Relaxed structures from a DFT study of interstitial B at the Si core of the Frank partial of vacancy type in SiC (P63mc)

They can include metastable forms and reference structures, such as a clean host or a free molecule. Learned potentials proposed many of the starting structures, and made any amorphous part.

The defect in the dipole's cell (BC360Si360, charge +2, net moment 1 μB), relaxed in r2SCAN:
721
Lattice="15.9459 -19.0004 0.0069 16.0182 19.0004 0.1043 0 0 12.3107" pbc="T T T"
Si 21.265 -10.877 0.049
C 15.93 -9.078 0.037
Si 14.171 -8.374 0.03
Si 10.654 -5.576 0.023
C 21.252 -8.984 0.055
Si 19.468 -8.435 0.052
Si 24.796 -8.027 0.071
C 14.185 -6.496 0.053
C 19.471 -6.547 0.068
C 24.8 -6.145 0.071
Si 15.968 -5.935 0.068
Si 21.222 -5.868 0.075
C 16.012 -4.064 0.098
C 21.228 -4.003 0.085
C 10.702 -3.712 0.068
Si 17.769 -3.443 0.101
Si 12.538 -3.339 0.1
C 17.841 -1.567 0.134
Si 16.102 -0.936 0.146
Si 21.24 -0.942 0.126
C 21.197 0.897 0.123
Si 19.471 1.556 0.133
C 8.986 2.87 0.122
C 19.474 3.422 0.118
Si 21.228 3.986 0.106
Si 16.016 4.062 0.138
C 10.686 5.613 0.116
Si 7.12 5.754 0.071
C 21.271 5.839 0.091
C 16.004 5.934 0.116
Si 12.452 6.382 0.117
Si 17.761 6.575 0.107
C 7.127 7.665 0.07
C 12.465 8.263 0.099
C 17.765 8.464 0.092
Si 10.657 8.691 0.092
Si 15.988 9.081 0.093
C 10.661 10.579 0.075
C 12.68 -1.512 0.176
Si 10.971 -0.868 0.229
C 16.108 0.931 0.171
Si 14.371 1.554 0.195
C 14.282 3.414 0.153
Si 10.727 3.752 0.152
C 11.036 0.921 0.287
Si 24.27 1.324 0.336
Si 9.217 1.028 0.398
Si 6.362 0.231 1.232
C 7.996 -3.322 1.415
Si 4.466 -2.306 1.433
C 4.503 -0.356 1.361
C 16.801 -16.751 1.492
C 18.625 -14.196 1.532
C 13.235 -14.048 1.522
Si 15.039 -13.489 1.53
C 9.729 -11.114 1.532
Si 13.282 -10.832 1.548
C 7.942 -8.395 1.512
Si 11.508 -8.155 1.548
C 6.163 -5.679 1.487
Si 7.968 -5.227 1.472
C 2.637 -2.903 1.464
Si 24.188 -1.127 1.546
Si 0.831 0.325 1.459
C 25.349 0.393 1.531
C 6.354 2.289 1.488
Si 2.682 2.882 1.485
Si 20.413 -13.512 1.556
C 15.039 -11.575 1.554
C 20.403 -11.581 1.58
Si 18.608 -10.994 1.569
C 18.595 -9.094 1.586
C 13.259 -8.942 1.563
C 23.924 -8.732 1.608
Si 16.824 -8.46 1.582
Si 22.115 -8.3 1.601
C 16.835 -6.57 1.603
C 22.112 -6.429 1.611
C 11.511 -6.274 1.563
Si 18.598 -5.941 1.611
Si 13.329 -5.837 1.594
Si 23.857 -5.705 1.61
C 18.631 -4.066 1.633
C 13.385 -3.988 1.635
C 23.83 -3.877 1.605
Si 15.165 -3.422 1.642
Si 20.374 -3.413 1.637
Si 9.812 -3.012 1.611
Si 25.487 -2.972 1.6
C 29.131 -2.935 1.605
C 30.95 -0.307 1.592
Si 27.291 0.512 1.567
Si 22.138 1.529 1.599
C 27.383 2.5 1.607
Si 29.216 3.024 1.608
Si 8.038 3.314 1.636
C 22.074 3.368 1.644
Si 23.856 3.813 1.616
C 8.03 5.227 1.622
C 23.929 5.641 1.628
C 18.636 5.931 1.646
Si 25.751 5.994 1.621
Si 9.775 6.106 1.648
Si 20.409 6.504 1.636
C 9.796 7.993 1.633
Si 7.981 8.384 1.611
C 15.119 8.428 1.635
C 20.417 8.384 1.624
Si 23.992 8.718 1.623
Si 13.325 8.948 1.634
Si 18.653 9.077 1.627
C 13.317 10.851 1.618
C 18.642 10.974 1.614
Si 11.509 11.309 1.612
Si 22.201 11.413 1.611
Si 16.86 11.633 1.614
C 11.496 13.237 1.603
C 16.846 13.555 1.601
Si 13.23 14.087 1.604
Si 18.645 14.172 1.591
Si 15.003 16.752 1.588
C 15.258 -1.556 1.683
C 20.452 -1.547 1.677
Si 13.532 -0.915 1.713
Si 18.694 -0.94 1.675
C 13.556 0.927 1.743
C 18.698 0.928 1.697
Si 16.946 1.565 1.703
C 11.672 3.326 1.702
C 16.888 3.44 1.676
Si 13.4 3.996 1.688
Si 18.628 4.059 1.664
C 13.366 5.848 1.659
Si 15.118 6.542 1.652
C 9.943 -1.179 1.797
Si 11.817 1.511 1.801
C 8.76 -0.069 2.048
C 7.283 -0.562 2.619
Si 7.182 -2.513 2.909
Si 3.585 0.307 2.936
C 14.059 -16.695 3.038
Si 15.895 -16.096 3.037
C 8.828 -5.957 3.028
Si 5.314 -4.949 3.019
C 5.349 -3.006 2.981
C 1.742 -0.325 2.984
C 3.597 2.24 3.015
Si 5.413 2.912 3.036
C 15.92 -14.174 3.064
Si 17.721 -13.553 3.074
Si 12.385 -13.312 3.066
C 17.717 -11.636 3.102
C 12.375 -11.402 3.084
Si 15.942 -10.971 3.097
Si 21.265 -10.88 3.128
Si 10.633 -10.577 3.074
C 15.931 -9.077 3.115
C 21.25 -8.989 3.135
C 10.595 -8.689 3.081
Si 14.172 -8.373 3.108
Si 19.469 -8.434 3.13
Si 8.843 -7.854 3.051
C 14.187 -6.495 3.13
C 19.475 -6.543 3.148
C 24.795 -6.152 3.149
Si 15.971 -5.934 3.145
Si 10.654 -5.576 3.101
Si 26.518 -5.256 3.15
C 10.701 -3.712 3.146
C 26.485 -3.311 3.143
Si 28.179 -2.337 3.138
C 23.163 -1.409 3.132
C 28.115 -0.276 3.119
Si 30.012 0.354 3.124
Si 24.767 1.224 3.083
C 24.659 3.035 3.147
C 5.387 4.878 3.088
Si 7.12 5.754 3.149
C 7.128 7.665 3.148
Si 19.538 11.586 3.15
C 14.151 13.497 3.145
C 19.53 13.504 3.133
Si 15.937 14.185 3.139
C 15.917 16.115 3.127
Si 17.744 16.75 3.108
Si 24.796 -8.03 3.15
Si 21.228 -5.866 3.153
C 16.018 -4.063 3.174
C 21.247 -3.994 3.166
Si 17.776 -3.441 3.177
Si 12.537 -3.339 3.177
Si 22.984 -3.321 3.152
C 17.851 -1.566 3.207
Si 16.11 -0.937 3.22
Si 21.363 -0.914 3.19
C 16.117 0.929 3.239
C 21.383 0.928 3.228
Si 19.573 1.561 3.223
C 8.986 2.87 3.2
Si 26.578 3.308 3.154
C 14.286 3.413 3.229
C 19.49 3.423 3.203
Si 10.727 3.753 3.229
Si 21.238 3.991 3.198
Si 16.021 4.061 3.213
C 26.586 5.219 3.162
C 10.686 5.613 3.194
C 21.274 5.846 3.178
C 16.005 5.933 3.192
Si 23.068 6.333 3.165
Si 12.452 6.382 3.194
Si 17.763 6.574 3.184
C 23.075 8.2 3.163
C 12.465 8.263 3.176
C 17.766 8.464 3.168
Si 10.657 8.691 3.169
Si 21.318 8.956 3.162
Si 15.988 9.081 3.17
C 10.661 10.579 3.153
C 21.303 10.843 3.152
C 15.974 10.984 3.156
Si 14.176 11.555 3.155
C 12.677 -1.513 3.253
Si 10.969 -0.868 3.306
Si 14.377 1.553 3.268
C 11.034 0.921 3.364
Si 9.216 1.028 3.475
Si 6.363 0.23 4.309
C 4.504 -0.357 4.438
Si 7.968 -5.228 4.55
C 7.996 -3.322 4.492
C 2.637 -2.904 4.541
Si 4.466 -2.306 4.51
Si 0.816 0.324 4.532
C 16.796 -16.753 4.57
C 18.623 -14.198 4.61
C 13.237 -14.046 4.6
Si 15.039 -13.489 4.607
Si 20.412 -13.514 4.634
C 15.04 -11.574 4.63
C 9.728 -11.111 4.61
Si 18.608 -10.995 4.647
Si 13.283 -10.831 4.626
C 13.26 -8.94 4.639
C 7.943 -8.393 4.591
Si 11.508 -8.154 4.626
C 11.511 -6.273 4.64
C 6.163 -5.679 4.565
C 25.358 0.413 4.612
C 6.354 2.289 4.565
Si 2.678 2.881 4.562
C 20.402 -11.583 4.659
C 18.595 -9.094 4.663
C 23.923 -8.734 4.688
Si 16.825 -8.459 4.659
Si 22.115 -8.301 4.679
C 16.837 -6.569 4.681
C 22.113 -6.43 4.69
Si 18.601 -5.938 4.689
Si 13.33 -5.837 4.671
Si 23.858 -5.706 4.692
C 18.638 -4.061 4.709
C 13.386 -3.988 4.711
C 23.835 -3.879 4.695
Si 15.166 -3.422 4.717
Si 20.385 -3.402 4.707
Si 9.812 -3.013 4.688
Si 25.494 -2.978 4.693
C 29.115 -2.932 4.68
C 20.489 -1.534 4.723
Si 24.226 -1.119 4.683
Si 18.719 -0.939 4.735
C 30.917 -0.308 4.661
Si 27.274 0.511 4.662
C 27.383 2.508 4.687
Si 29.212 3.026 4.687
Si 8.038 3.314 4.713
C 22.082 3.356 4.746
Si 23.862 3.795 4.71
Si 18.628 4.059 4.741
C 8.03 5.227 4.7
C 23.93 5.633 4.692
C 13.366 5.848 4.736
C 18.636 5.932 4.723
Si 25.749 5.996 4.709
Si 9.775 6.106 4.725
Si 15.118 6.542 4.728
Si 20.406 6.513 4.714
C 9.796 7.993 4.71
Si 7.981 8.383 4.69
C 15.12 8.428 4.712
C 20.415 8.39 4.702
Si 23.992 8.722 4.702
Si 13.325 8.948 4.712
Si 18.652 9.079 4.704
C 13.316 10.85 4.696
C 18.642 10.975 4.692
Si 11.508 11.309 4.692
Si 22.2 11.413 4.689
Si 16.859 11.633 4.692
C 11.491 13.234 4.686
C 16.846 13.554 4.678
Si 13.223 14.089 4.682
Si 18.645 14.172 4.669
Si 14.988 16.752 4.664
C 15.257 -1.557 4.754
Si 13.531 -0.916 4.787
C 13.556 0.927 4.814
C 18.713 0.928 4.751
Si 16.955 1.564 4.764
C 11.672 3.326 4.778
C 16.888 3.44 4.751
Si 13.4 3.995 4.764
C 9.942 -1.179 4.874
Si 11.817 1.511 4.875
Si 22.183 1.515 4.877
C 8.759 -0.069 5.125
C 7.283 -0.562 5.696
Si 7.182 -2.513 5.987
Si 3.584 0.307 6.01
Si 24.47 1.265 6.026
C 14.054 -16.696 6.117
Si 15.892 -16.096 6.115
C 15.918 -14.174 6.142
Si 12.386 -13.303 6.143
Si 8.843 -7.854 6.13
C 8.828 -5.956 6.107
Si 5.315 -4.949 6.097
C 5.349 -3.006 6.058
C 1.74 -0.325 6.054
C 3.597 2.239 6.091
Si 5.413 2.912 6.114
Si 17.72 -13.554 6.152
C 17.717 -11.636 6.179
C 12.381 -11.395 6.161
Si 15.942 -10.972 6.174
Si 21.264 -10.88 6.206
Si 10.636 -10.577 6.153
C 15.931 -9.077 6.192
C 21.25 -8.989 6.213
C 10.595 -8.688 6.159
Si 14.172 -8.373 6.185
Si 19.469 -8.434 6.208
Si 24.795 -8.03 6.231
C 14.186 -6.495 6.207
C 19.474 -6.544 6.226
C 24.794 -6.151 6.234
Si 15.971 -5.934 6.222
Si 21.226 -5.866 6.23
Si 10.654 -5.576 6.179
Si 26.516 -5.255 6.235
C 16.017 -4.063 6.25
C 21.242 -3.995 6.243
C 10.701 -3.712 6.223
Si 17.776 -3.442 6.249
Si 22.976 -3.314 6.238
C 26.481 -3.311 6.241
Si 28.17 -2.335 6.22
C 28.089 -0.276 6.21
Si 29.999 0.355 6.204
C 24.698 3.083 6.221
Si 26.551 3.318 6.231
C 5.387 4.877 6.166
C 26.602 5.234 6.239
Si 7.12 5.754 6.227
Si 23.067 6.329 6.237
C 7.128 7.664 6.226
C 23.075 8.197 6.238
C 17.766 8.465 6.246
Si 10.657 8.691 6.247
Si 21.318 8.955 6.24
Si 15.988 9.081 6.248
C 10.66 10.579 6.232
C 21.303 10.843 6.23
C 15.974 10.983 6.233
Si 14.176 11.554 6.232
Si 19.538 11.585 6.228
C 14.151 13.496 6.22
C 19.531 13.504 6.21
Si 15.937 14.185 6.214
C 15.916 16.115 6.198
Si 17.744 16.749 6.182
Si 12.537 -3.339 6.253
C 17.85 -1.566 6.265
C 12.678 -1.513 6.329
C 23.143 -1.407 6.252
Si 16.108 -0.936 6.287
Si 21.333 -0.918 6.276
C 16.113 0.93 6.302
Si 14.374 1.553 6.337
Si 19.506 1.556 6.312
C 8.986 2.87 6.277
C 14.284 3.413 6.305
C 19.475 3.424 6.283
Si 10.727 3.752 6.306
Si 21.224 4.002 6.273
Si 16.018 4.061 6.288
C 10.686 5.613 6.271
C 16.004 5.934 6.268
C 21.268 5.854 6.254
Si 12.452 6.382 6.271
Si 17.762 6.575 6.26
C 12.465 8.262 6.254
Si 10.969 -0.868 6.383
C 11.035 0.921 6.44
C 21.242 0.913 6.352
Si 9.216 1.028 6.552
Si 6.363 0.23 7.386
C 4.503 -0.357 7.515
C 16.798 -16.752 7.646
C 6.164 -5.679 7.643
Si 7.968 -5.227 7.628
C 7.996 -3.322 7.57
C 2.637 -2.903 7.617
Si 4.466 -2.306 7.587
Si 0.825 0.325 7.603
C 6.354 2.289 7.643
Si 2.68 2.882 7.639
C 18.624 -14.197 7.687
C 13.234 -14.047 7.678
Si 15.037 -13.49 7.685
Si 20.412 -13.513 7.712
C 15.04 -11.575 7.708
C 20.403 -11.581 7.737
C 9.729 -11.113 7.689
Si 18.608 -10.995 7.725
Si 13.283 -10.83 7.704
C 18.594 -9.095 7.741
C 13.26 -8.94 7.718
Si 16.823 -8.461 7.737
C 7.942 -8.396 7.669
Si 11.508 -8.155 7.704
C 11.511 -6.273 7.718
Si 13.329 -5.837 7.748
C 30.939 -0.308 7.725
C 25.233 0.45 7.661
Si 27.207 0.534 7.735
Si 18.645 14.172 7.746
Si 14.998 16.752 7.736
C 23.923 -8.732 7.767
Si 22.115 -8.299 7.757
C 16.833 -6.571 7.759
C 22.111 -6.428 7.769
Si 18.596 -5.943 7.767
Si 23.855 -5.699 7.771
C 18.625 -4.069 7.786
C 13.386 -3.987 7.788
C 23.824 -3.871 7.784
Si 15.165 -3.421 7.793
Si 20.368 -3.419 7.783
Si 9.813 -3.012 7.766
Si 25.479 -2.96 7.786
C 29.128 -2.934 7.752
C 15.259 -1.555 7.827
C 20.435 -1.558 7.784
Si 24.177 -1.105 7.82
Si 18.68 -0.94 7.806
C 18.648 0.925 7.832
Si 16.918 1.566 7.843
C 27.37 2.506 7.761
Si 29.203 3.023 7.763
Si 8.038 3.314 7.791
C 16.878 3.442 7.83
C 22.066 3.373 7.81
Si 23.861 3.804 7.761
Si 13.399 3.995 7.841
Si 18.618 4.063 7.818
C 8.03 5.227 7.778
C 23.928 5.639 7.77
C 13.366 5.848 7.813
C 18.632 5.934 7.802
Si 25.753 5.993 7.782
Si 9.775 6.105 7.803
Si 15.118 6.542 7.805
Si 20.405 6.51 7.794
C 9.796 7.993 7.788
Si 7.981 8.384 7.768
C 15.12 8.428 7.79
C 20.415 8.388 7.782
Si 23.992 8.717 7.78
Si 13.326 8.947 7.789
Si 18.652 9.078 7.782
C 13.317 10.85 7.774
C 18.642 10.975 7.769
Si 11.51 11.308 7.77
Si 22.201 11.413 7.767
Si 16.86 11.633 7.769
C 11.496 13.234 7.765
C 16.846 13.555 7.754
Si 13.229 14.087 7.757
Si 13.532 -0.915 7.862
C 13.556 0.928 7.889
Si 22.071 1.531 7.913
C 11.671 3.326 7.855
C 9.944 -1.179 7.952
Si 11.817 1.511 7.952
C 8.761 -0.068 8.203
C 7.284 -0.561 8.774
Si 24.241 1.317 8.98
C 5.349 -3.005 9.136
Si 7.182 -2.512 9.065
C 1.742 -0.324 9.132
Si 3.585 0.307 9.088
C 14.061 -16.692 9.191
Si 15.897 -16.093 9.191
C 15.92 -14.172 9.219
Si 17.721 -13.553 9.23
Si 12.379 -13.31 9.219
C 12.378 -11.399 9.239
Si 10.634 -10.58 9.231
C 10.595 -8.69 9.237
Si 8.843 -7.855 9.207
C 8.828 -5.957 9.184
Si 5.315 -4.949 9.174
C 28.167 -0.265 9.248
C 3.598 2.24 9.169
Si 5.413 2.912 9.191
C 5.388 4.878 9.243
C 17.717 -11.635 9.257
Si 15.942 -10.972 9.252
Si 21.265 -10.877 9.285
C 15.93 -9.079 9.27
C 21.251 -8.984 9.293
Si 14.171 -8.373 9.263
Si 19.467 -8.435 9.286
Si 24.796 -8.027 9.309
C 14.185 -6.495 9.285
C 19.471 -6.547 9.305
C 24.8 -6.144 9.309
Si 15.967 -5.935 9.3
Si 21.222 -5.868 9.309
Si 10.655 -5.576 9.256
Si 26.524 -5.258 9.312
C 16.011 -4.064 9.328
C 21.226 -4.004 9.326
C 10.702 -3.712 9.301
Si 17.767 -3.444 9.328
Si 12.539 -3.338 9.332
Si 22.95 -3.311 9.322
C 26.497 -3.299 9.314
Si 28.203 -2.335 9.289
C 17.836 -1.569 9.348
Si 21.228 -0.942 9.33
Si 30.039 0.358 9.259
C 24.682 3.065 9.293
Si 26.535 3.293 9.296
Si 21.224 3.99 9.345
C 26.595 5.215 9.319
C 10.686 5.613 9.349
Si 7.12 5.754 9.304
C 21.268 5.843 9.339
C 16.002 5.935 9.347
Si 23.068 6.319 9.318
Si 12.452 6.382 9.349
Si 17.759 6.576 9.339
C 7.127 7.665 9.304
C 23.074 8.191 9.318
C 12.465 8.262 9.332
C 17.765 8.465 9.324
Si 10.657 8.691 9.325
Si 21.319 8.954 9.318
Si 15.988 9.081 9.325
C 10.66 10.579 9.309
C 21.303 10.842 9.308
C 15.975 10.984 9.311
Si 14.177 11.554 9.309
Si 19.539 11.585 9.305
C 14.154 13.497 9.297
C 19.53 13.504 9.288
Si 15.939 14.186 9.292
C 15.919 16.116 9.276
Si 17.746 16.75 9.26
C 12.682 -1.512 9.407
C 23.027 -1.437 9.393
Si 16.098 -0.935 9.368
C 16.095 0.931 9.389
C 21.157 0.895 9.384
Si 14.363 1.554 9.42
Si 19.445 1.557 9.376
C 8.987 2.87 9.355
C 14.279 3.414 9.384
C 19.468 3.424 9.36
Si 10.728 3.752 9.384
Si 16.012 4.063 9.367
Si 10.972 -0.868 9.461
C 11.038 0.921 9.519
Si 9.218 1.028 9.63
Si 6.363 0.231 10.464
C 7.996 -3.322 10.648
C 4.503 -0.356 10.593
C 16.801 -16.75 10.724
C 7.942 -8.397 10.746
C 6.164 -5.679 10.72
Si 7.968 -5.227 10.705
C 2.637 -2.903 10.696
Si 4.466 -2.306 10.665
Si 25.431 -0.446 10.661
Si 0.828 0.326 10.684
C 6.354 2.289 10.72
Si 2.682 2.883 10.717
C 18.625 -14.196 10.765
C 13.236 -14.047 10.755
Si 15.04 -13.489 10.762
Si 20.413 -13.512 10.789
C 15.04 -11.575 10.786
C 20.402 -11.581 10.814
C 9.724 -11.12 10.766
Si 18.608 -10.995 10.802
Si 13.283 -10.832 10.781
C 18.593 -9.095 10.819
C 13.26 -8.941 10.796
C 23.925 -8.732 10.843
Si 16.822 -8.461 10.815
Si 22.122 -8.289 10.834
Si 11.508 -8.155 10.781
C 16.83 -6.573 10.836
C 22.127 -6.406 10.846
C 11.511 -6.273 10.796
Si 18.592 -5.944 10.844
Si 13.329 -5.837 10.827
Si 23.881 -5.667 10.845
C 23.873 -3.805 10.849
Si 9.813 -3.012 10.844
Si 25.514 -2.896 10.842
C 29.135 -2.932 10.832
C 30.94 -0.305 10.81
Si 27.463 0.545 10.83
C 27.373 2.503 10.843
Si 29.219 3.03 10.841
Si 23.871 3.765 10.846
Si 7.981 8.384 10.845
C 18.642 10.975 10.847
Si 11.512 11.306 10.847
Si 22.201 11.412 10.845
Si 16.86 11.633 10.847
C 11.501 13.23 10.84
C 16.846 13.555 10.833
Si 13.232 14.086 10.835
Si 18.645 14.172 10.824
Si 15.004 16.754 10.816
C 18.615 -4.071 10.866
C 13.385 -3.987 10.867
Si 15.165 -3.421 10.874
Si 20.354 -3.42 10.864
C 15.26 -1.555 10.913
C 20.408 -1.557 10.886
Si 13.533 -0.915 10.945
Si 18.661 -0.941 10.895
B 23.364 -0.915 10.866
C 23.833 0.622 10.863
C 18.633 0.925 10.917
Si 21.997 1.464 10.889
Si 16.908 1.566 10.928
Si 8.039 3.314 10.869
C 11.671 3.326 10.935
C 22.089 3.3 10.879
C 16.874 3.442 10.908
Si 13.399 3.996 10.921
Si 18.614 4.064 10.895
C 8.03 5.227 10.855
C 23.923 5.611 10.854
C 13.366 5.848 10.892
C 18.631 5.934 10.879
Si 25.748 5.982 10.857
Si 9.775 6.105 10.881
Si 15.118 6.541 10.885
Si 20.403 6.511 10.87
C 9.796 7.993 10.866
C 15.12 8.427 10.868
C 20.414 8.388 10.859
Si 23.992 8.716 10.857
Si 13.326 8.947 10.867
Si 18.651 9.079 10.86
C 13.319 10.849 10.851
C 9.945 -1.179 11.03
C 13.556 0.928 10.975
Si 11.817 1.511 11.033
C 8.761 -0.068 11.28
C 7.284 -0.561 11.851
Si 7.182 -2.512 12.142
C 5.349 -3.005 12.214
C 1.742 -0.324 12.213
Si 3.585 0.308 12.167
C 3.598 2.24 12.247
C 14.068 -16.692 12.272
Si 15.902 -16.091 12.27
C 15.921 -14.171 12.297
Si 17.722 -13.552 12.308
Si 12.382 -13.309 12.297
C 17.717 -11.635 12.335
C 12.378 -11.399 12.316
Si 15.942 -10.972 12.33
Si 10.634 -10.58 12.305
C 10.595 -8.69 12.313
Si 8.843 -7.855 12.284
C 8.828 -5.957 12.261
Si 5.315 -4.949 12.252
C 23.036 -1.444 12.326
Si 5.413 2.912 12.269
C 5.388 4.878 12.32
Si 17.746 16.751 12.339
Si 26.524 -5.256 12.378
Si 22.954 -3.319 12.38
C 26.497 -3.288 12.371
Si 28.212 -2.337 12.376
C 28.206 -0.271 12.382
Si 30.059 0.357 12.372
C 24.686 3.078 12.399
Si 26.544 3.299 12.39
C 26.597 5.218 12.395
Si 23.068 6.32 12.392
C 23.075 8.191 12.394
Si 21.319 8.954 12.395
C 21.303 10.841 12.385
C 15.975 10.983 12.389
Si 14.177 11.554 12.388
Si 19.539 11.585 12.383
C 14.154 13.497 12.376
C 19.53 13.504 12.366
Si 15.94 14.186 12.37
C 15.92 16.116 12.357
